Computed values

* TaBr2 adsorbed on Al-terminated Al3Ta(110): rev-vdW-DF2 shortest bond from adsorbate Ta to surface Ta 2.69 Å, shortest bond from adsorbate Ta to surface Al 2.84 Å, Ta-Br bond length within the adsorbate 2.51 Å